Relaxed structures from a DFT study of B on Ga's site in Ga7AlAs8 (F-43m)

They can include metastable forms and reference structures, such as a clean host or a free molecule. Learned potentials proposed many of the starting structures, and made any amorphous part.

A periodic cell (Al4As32BGa27), relaxed in r2SCAN with forces of up to 0.22 eV/Å left:
64
Lattice="0 11.3396 0 -11.3396 0 0 0 0 11.3396" pbc="T T T"
Ga -8.569 2.771 0.002
Al -0.009 5.663 0.006
Al -5.676 11.331 0.006
B -0.02 11.32 0.013
As -1.251 1.256 1.245
As -10.084 10.089 1.246
As -7.087 1.421 1.413
As -4.221 4.222 1.4
As -9.919 4.253 1.413
As -7.118 7.119 1.4
As -1.418 7.091 1.416
As -4.249 9.921 1.416
Ga -8.566 0.017 2.773
Ga -2.78 0.001 2.776
Ga -11.323 2.774 2.773
Ga -5.662 2.837 2.829
Ga -8.502 5.677 2.828
Ga -2.836 5.666 2.831
Ga -5.674 8.505 2.831
Ga 0.001 8.56 2.777
As -4.228 1.407 4.224
As -1.405 4.222 4.216
As -7.088 4.251 4.247
As -9.933 7.111 4.223
As -7.118 9.935 4.216
As -1.419 9.921 4.245
As -9.931 1.409 4.261
As -4.261 7.079 4.256
Ga -8.506 2.833 5.671
Ga -2.833 2.837 5.659
Al -5.676 5.663 5.672
Ga -0.004 5.668 5.667
Ga -8.503 8.507 5.659
Ga -2.836 8.504 5.669
Ga -5.672 11.336 5.667
Al -0.009 11.331 5.672
As -7.118 1.403 7.115
As -1.416 1.421 7.082
As -9.937 4.221 7.115
As -4.251 4.252 7.085
As -7.088 7.089 7.084
As -1.406 7.119 7.114
As -9.919 9.924 7.082
As -4.222 9.934 7.114
Ga -5.675 2.834 8.502
Ga -8.506 5.665 8.501
Ga -2.833 5.676 8.5
Ga -5.663 8.507 8.499
Ga -2.779 0.017 8.56
Ga -0.006 2.771 8.564
Ga -11.323 8.561 8.56
Ga -8.568 11.334 8.565
As -4.266 1.408 9.927
As -7.12 4.22 9.933
As -1.416 4.253 9.916
As -9.932 7.074 9.927
As -4.227 7.113 9.929
As -7.086 9.924 9.916
As -10.108 1.232 10.103
As -1.252 10.088 10.078
Ga -2.779 2.774 11.318
Ga -5.671 5.668 11.338
Ga -8.566 8.562 11.318
Ga -2.78 8.56 11.336

A periodic cell (Al4As32BGa27), relaxed in r2SCAN with forces of up to 0.20 eV/Å left:
64
Lattice="0 11.3396 0 -11.3396 0 0 0 0 11.3396" pbc="T T T"
Al -5.665 0 0.001
Ga -2.772 2.851 0.046
Ga -11.325 0.06 0.058
Ga -8.567 2.834 0.06
Al -0.005 5.609 0.06
As -7.082 1.425 1.412
As -4.248 4.254 1.414
As -7.115 7.06 1.43
As -1.409 7.096 1.408
As -9.916 9.921 1.415
As -4.218 9.954 1.422
As -1.248 1.591 1.575
As -10.107 4.073 1.594
Ga -8.561 0.068 2.822
Ga -2.775 0.057 2.832
Ga -5.663 2.835 2.834
B -0.008 2.818 2.847
Ga -8.567 5.608 2.833
Ga -2.77 5.62 2.817
Ga -11.337 8.509 2.834
Ga -5.66 8.506 2.832
As -10.093 1.578 4.09
As -1.247 4.091 4.077
As -7.083 4.256 4.243
As -4.225 7.051 4.241
As -7.114 9.954 4.233
As -4.249 1.415 4.254
As -9.92 7.088 4.25
As -1.415 9.925 4.251
Al 0 0.046 5.621
Ga -8.561 2.847 5.6
Ga -2.775 2.836 5.611
Ga -11.326 5.61 5.608
Ga -5.677 0.001 5.667
Al -5.665 5.667 5.668
Ga -8.498 8.513 5.662
Ga -2.832 8.495 5.66
As -7.114 1.435 7.054
As -1.414 1.418 7.082
As -4.218 4.247 7.054
As -9.916 4.254 7.087
As -7.082 7.091 7.082
As -1.4 7.06 7.054
As -4.247 9.924 7.084
As -9.921 9.95 7.058
Ga -8.498 0.006 8.495
Ga -2.831 0.008 8.511
Ga -11.337 2.834 8.498
Ga -5.66 2.835 8.501
Ga -8.5 5.677 8.51
Ga -2.829 5.675 8.493
Ga -11.333 8.507 8.5
Ga -5.665 8.507 8.501
As -9.92 1.418 9.92
As -7.115 4.238 9.947
As -1.409 4.26 9.912
As -4.252 7.086 9.923
As -7.083 9.925 9.918
As -1.399 9.954 9.947
As -4.226 1.425 9.955
As -9.94 7.054 9.953
Ga -5.677 5.669 11.338
Ga -8.501 8.497 11.331
Ga -2.829 8.516 11.333

A periodic cell (Al8As64BGa55), relaxed in r2SCAN:
128
Lattice="-11.3396 0 11.3396 0 11.3396 11.3396 -11.3396 11.3396 0" pbc="T T T"
Ga -5.671 5.67 0.002
As -1.254 1.254 1.254
As -10.079 10.08 1.262
As -4.228 4.227 1.411
As -7.113 7.112 1.413
Ga -5.666 2.831 2.833
Ga -2.834 5.666 2.833
As -4.227 1.409 4.227
As -1.412 4.227 4.227
As -9.929 7.113 4.226
As -7.114 9.927 4.227
As -9.926 12.757 4.25
As -7.086 4.254 4.252
As -4.254 7.087 4.254
As -12.756 9.927 4.251
Ga -5.67 0.001 5.67
Ga -8.506 2.832 5.673
Ga -2.834 2.832 5.666
Ga -11.336 5.67 5.669
Al -5.67 5.67 5.669
Ga -0.002 5.669 5.67
Ga -8.508 8.506 5.667
Ga -2.832 8.507 5.673
Al -11.34 11.342 5.667
Ga -5.67 11.335 5.669
As -7.113 1.41 7.113
As -9.928 4.226 7.113
As -4.253 4.255 7.086
As -12.756 7.088 7.086
As -7.084 7.086 7.085
As -1.412 7.111 7.112
As -15.59 9.924 7.087
As -9.926 9.926 7.085
As -4.227 9.927 7.113
As -12.754 12.754 7.085
As -7.087 12.757 7.086
As -9.922 15.591 7.088
Ga -5.673 2.833 8.505
Ga -8.506 5.666 8.506
Ga -2.833 5.673 8.508
Ga -11.336 8.505 8.505
Ga -5.667 8.507 8.508
Ga -14.173 11.344 8.507
Ga -8.506 11.337 8.505
Ga -11.342 14.173 8.506
As -7.113 4.226 9.928
As -12.756 4.251 9.925
As -15.593 7.086 9.921
As -9.926 7.083 9.925
As -4.228 7.113 9.93
As -18.429 9.925 9.922
As -12.757 9.922 9.923
As -7.086 9.927 9.925
As -15.596 12.754 9.926
As -9.923 12.756 9.923
As -4.25 12.757 9.924
As -12.754 15.593 9.925
As -7.089 15.591 9.923
As -9.924 18.429 9.923
As -10.085 1.255 10.084
As -1.259 10.08 10.08
Al -11.341 5.666 11.34
Ga -5.67 5.669 11.338
Ga -14.175 8.504 11.341
Ga -8.506 8.505 11.336
Al -17.013 11.34 11.34
Ga -11.339 11.338 11.34
Al -5.667 11.341 11.338
Ga -19.899 14.122 11.344
Ga -14.173 14.173 11.336
Ga -8.507 14.173 11.343
Al -11.341 17.014 11.337
Ga -14.123 19.897 11.348
B -11.339 22.672 11.34
As -9.925 4.25 12.755
As -12.754 7.085 12.753
As -7.088 7.089 12.756
As -15.593 9.926 12.754
As -9.922 9.922 12.758
As -4.251 9.925 12.756
As -18.428 12.758 12.753
As -12.756 12.756 12.756
As -7.085 12.753 12.753
As -15.591 15.591 12.756
As -9.927 15.595 12.753
As -12.756 18.427 12.754
Ga -19.894 11.349 14.123
Ga -22.675 14.122 14.121
Ga -11.349 19.896 14.122
Ga -14.121 22.673 14.12
Ga -8.505 5.666 14.173
Ga -17.012 8.507 14.172
Ga -11.342 8.504 14.175
Ga -14.174 11.337 14.174
Ga -8.507 11.344 14.174
Ga -17.013 14.175 14.175
Ga -11.336 14.174 14.173
Ga -14.175 17.013 14.175
Ga -8.508 17.012 14.172
Ga -17.005 19.844 14.174
As -9.921 7.087 15.593
As -12.754 9.925 15.593
As -7.088 9.923 15.589
As -15.593 12.757 15.593
As -9.927 12.754 15.596
As -18.426 15.594 15.593
As -12.756 15.592 15.591
As -15.594 18.425 15.595
Al -11.341 11.34 17.013
Ga -19.845 14.173 17.005
Ga -14.174 14.175 17.013
Al -17.01 17.01 17.01
Ga -19.844 19.846 17.013
Ga -14.174 19.845 17.005
As -9.923 9.924 18.429
As -12.754 12.757 18.428
As -15.594 15.593 18.426
As -18.426 18.426 18.425
Ga -17.006 14.174 19.844
Ga -19.844 17.013 19.844
Ga -14.173 17.005 19.844
Ga -17.013 19.846 19.843
Ga -14.122 11.347 19.895
Ga -11.345 14.122 19.898
Ga -22.672 19.896 19.895
Ga -19.898 22.673 19.897
Ga -14.121 14.121 22.675
Ga -19.896 19.896 22.672

A periodic cell (Al4As32BGa27), relaxed in HSE06 with forces of up to 0.12 eV/Å left:
64
Lattice="0 11.3396 0 -11.3396 0 0 0 0 11.3396" pbc="T T T"
Ga -8.569 2.771 0.002
Al -0.009 5.663 0.006
Al -5.676 11.331 0.006
B -0.02 11.32 0.013
As -1.251 1.256 1.245
As -10.084 10.089 1.246
As -7.087 1.421 1.413
As -4.221 4.222 1.4
As -9.919 4.253 1.413
As -7.118 7.119 1.4
As -1.418 7.091 1.416
As -4.249 9.921 1.416
Ga -8.566 0.017 2.773
Ga -2.78 0.001 2.776
Ga -11.323 2.774 2.773
Ga -5.662 2.837 2.829
Ga -8.502 5.677 2.828
Ga -2.836 5.666 2.831
Ga -5.674 8.505 2.831
Ga 0.001 8.56 2.777
As -4.228 1.407 4.224
As -1.405 4.222 4.216
As -7.088 4.251 4.247
As -9.933 7.111 4.223
As -7.118 9.935 4.216
As -1.419 9.921 4.245
As -9.931 1.409 4.261
As -4.261 7.079 4.256
Ga -8.506 2.833 5.671
Ga -2.833 2.837 5.659
Al -5.676 5.663 5.672
Ga -0.004 5.668 5.667
Ga -8.503 8.507 5.659
Ga -2.836 8.504 5.669
Ga -5.672 11.336 5.667
Al -0.009 11.331 5.672
As -7.118 1.403 7.115
As -1.416 1.421 7.082
As -9.937 4.221 7.115
As -4.251 4.252 7.085
As -7.088 7.089 7.084
As -1.406 7.119 7.114
As -9.919 9.924 7.082
As -4.222 9.934 7.114
Ga -5.675 2.834 8.502
Ga -8.506 5.665 8.501
Ga -2.833 5.676 8.5
Ga -5.663 8.507 8.499
Ga -2.779 0.017 8.56
Ga -0.006 2.771 8.564
Ga -11.323 8.561 8.56
Ga -8.568 11.334 8.565
As -4.266 1.408 9.927
As -7.12 4.22 9.933
As -1.416 4.253 9.916
As -9.932 7.074 9.927
As -4.227 7.113 9.929
As -7.086 9.924 9.916
As -10.108 1.232 10.103
As -1.252 10.088 10.078
Ga -2.779 2.774 11.318
Ga -5.671 5.668 11.338
Ga -8.566 8.562 11.318
Ga -2.78 8.56 11.336

A periodic cell (Al4As32BGa27), relaxed in DD-RSH-CAM:
64
Lattice="0 11.3396 0 -11.3396 0 0 0 0 11.3396" pbc="T T T"
Ga -8.569 2.771 0.002
Al -0.009 5.664 0.006
Al -5.676 11.331 0.006
B -0.02 11.32 0.013
As -1.25 1.256 1.245
As -10.084 10.09 1.246
As -7.082 1.415 1.408
As -4.221 4.222 1.4
As -9.925 4.258 1.408
As -7.117 7.119 1.399
As -1.414 7.085 1.411
As -4.255 9.926 1.411
Ga -8.566 0.016 2.774
Ga -2.78 0 2.776
Ga -11.324 2.774 2.774
Ga -5.663 2.837 2.829
Ga -8.502 5.676 2.828
Ga -2.836 5.665 2.832
Ga -5.675 8.504 2.832
Ga 0 8.56 2.777
As -4.227 1.408 4.222
As -1.405 4.222 4.216
As -9.931 7.113 4.222
As -7.118 9.935 4.216
As -9.934 1.406 4.264
As -7.084 4.256 4.253
As -4.265 7.075 4.26
As -1.414 9.926 4.252
Ga -8.507 2.833 5.672
Ga -2.833 2.837 5.66
Al -5.676 5.664 5.671
Ga -0.004 5.668 5.667
Ga -8.503 8.507 5.659
Ga -2.837 8.503 5.67
Ga -5.671 11.336 5.667
Al -0.008 11.331 5.671
As -7.118 1.403 7.115
As -1.412 1.414 7.077
As -9.937 4.222 7.114
As -4.257 4.257 7.08
As -7.083 7.083 7.079
As -1.405 7.118 7.113
As -9.925 9.928 7.077
As -4.221 9.935 7.113
Ga -5.675 2.833 8.503
Ga -8.507 5.665 8.502
Ga -2.832 5.676 8.499
Ga -5.664 8.507 8.499
Ga -2.78 0.017 8.561
Ga -0.007 2.771 8.564
Ga -11.324 8.56 8.561
Ga -8.568 11.333 8.564
As -4.27 1.405 9.93
As -7.119 4.221 9.933
As -1.411 4.258 9.922
As -9.935 7.071 9.93
As -4.226 7.114 9.928
As -7.082 9.928 9.922
As -10.106 1.233 10.102
As -1.251 10.089 10.078
Ga -2.779 2.773 11.318
Ga -5.671 5.668 11.338
Ga -8.567 8.561 11.318
Ga -2.78 8.56 11.337
